Computed values

| Formula | Space group | System | observed | Functional | Remark | Result |
|---|---|---|---|---|---|---|
| Ti8Ru3Pd | P4/mmm | neutral Ti-on-Ru antisite (site 2 of 2), 48-atom cell, from the pure elements | - | PBEsol | - | formation energy 2.00 eV |
| tetragonal AlAg7 | P4/mmm | point defect Ni_Al, 1 in 4 | - | PBEsol | doubtful | substitution energy 1.01 eV |
| orthorhombic Sc2BaO4 | Cmcm | point defect S_O (next to 3 Sc), 1 in 24 | - | ωB97X | - | calculated widest gap near the Fermi level 8.399 eV; calculated gap between filled and empty levels 8.399 eV |
| Ti2Ni2Ga | P4/mbm | - | - | LDA | doubtful: it includes the strain energy of another functional's geometry | formation energy -0.54 eV per atom |
| RuAl3 | P42/mnm | - | - | HSE06 | - | calculated widest gap near the Fermi level 0.518 eV; calculated gap between filled and empty levels 0.518 eV |
| orthorhombic AuPd2Ba5 | Fmmm | neutral point defect v_Au, 32-atom cell | - | PBEsol | doubtful: it relaxed to a cell whose proportions differ from the given one's by over 8% | density of states within about 0.4 eV of the Fermi level 0.749 states/eV per atom |
| (100)-oriented tetragonal GaPd2Mn surface | I4/mmm | 4.0 Å film | - | r2SCAN | - | density of states within about 0.2 eV of the Fermi level 0.449 states/eV per atom; spin polarisation near the Fermi level 4.96 %; largest spin moment on one atom 4.428 μB |
| orthorhombic Ta2O5 | Cmmm | point defect Ir_Ta, 1 in 8 | undoped Ta2O5 (phase not stated): band gap = 3.9 eV | B3PW91 | doubtful | calculated widest gap near the Fermi level 1.802 eV |
| (100)-oriented orthorhombic Ca2RbCl5 surface | Immm | 6.3 Å film | - | HSE06 | - | ionization energy 7.15 eV |
| (0001)-oriented trigonal Rh2Ir7 surface | P-31m | 13.2 Å film | - | r2SCAN | - | surface energy 2.47 J/m² |
| Ti3Ir2RhIn3 | P-62m | - | - | r²SCAN+SOC | doubtful: the average over energy may be far from the value at the Fermi level itself, and can even change the other way | density of states within about 0.4 eV of the Fermi level 0.505 states/eV per atom |
| tetragonal MnLiCsTe2 | I-4m2 | neutral point defect v_Mn, 45-atom cell, from the pure elements | - | HSE06 | not the ground state; doubtful: it includes the strain energy of another functional's geometry | formation energy 3.29 eV |
| Nb3VMo2Si2 | Pmm2 | - | - | PET-OMat-S (machine-learned potential) | - | transverse speed of sound in a polycrystal 3.482 km/s; elastic Debye temperature 463.5 K |
| CsCl-type AlFe | - | point defect Os_Fe, 1 in 16 | - | TM | doubtful: it includes the strain energy of another functional's geometry | substitution energy -0.03 eV |
| monoclinic Al2GaInBSb5 | Cm | - | - | r2SCAN | - | volume 27.9 Å³ per atom |
| KScIn2Br6 | R3 | - | - | HSE06 | - | calculated widest gap near the Fermi level 3.288 eV; calculated gap between filled and empty levels 3.288 eV |
| hexagonal IrCr | P-6m2 | - | - | HSE06 | - | density of states within about 0.4 eV of the Fermi level 0.667 states/eV per atom |
| (001)-oriented orthorhombic Pt2ZrHfLa2 surface | Ibam | 9.3 Å film | - | PBEsol | - | surface energy 1.38 J/m² |
| Li4RuH6 | R-3c | neutral Li vacancy (6-fold site), 44-atom cell | - | LMBJ | - | calculated widest gap near the Fermi level 2.264 eV; calculated gap between filled and empty levels 0.324 eV |
| trigonal Ti2HfCr3N6 | P3m1 | neutral point defect v_N (site 5 of 6), 48-atom cell, from the pure elements | - | r2SCAN | - | formation energy 3.23 eV |
| rhombohedral IrLiNa2Cl6 | R3 | neutral point defect H_i, 40-atom cell | - | optB88-vdW | - | calculated widest gap near the Fermi level 1.804 eV; calculated gap between filled and empty levels 0.326 eV |
| rhombohedral GaHf2N | R3m | - | - | PET-MAD-S 1.6 (machine-learned potential) | - | bulk modulus 150 GPa |
| (100)-oriented tetragonal Co3Ta surface | I4/mmm | 3.6 Å film | - | HSE06 | doubtful | work function 4.00 eV |
| Rb2TeO2F4 | - | (110)-cut slab, about 10 Å thick ({10-10} on the underlying hexagonal axes), with Tl for the outermost Rb | - | HISS | - | calculated smallest direct gap 5.231 eV |